DFT results

solid Ni(thd)2(C7H18N2) (C7H18N2 has SMILES CN(C)CCCN(C)C) (molecular crystal, sp. gr. P21/c, Z_prim = 4, one ordered configuration of the disordered crystal) was studied in rev-vdW-DF2, where its average Ni-O bond distance equals 2.018 Å, its average Ni-N bond distance equals 2.212 Å, its closest intermolecular H···H contact equals 2.10 Å, its minimum intermolecular C–H distance equals 2.83 Å and its closest intermolecular C···C contact equals 3.42 Å.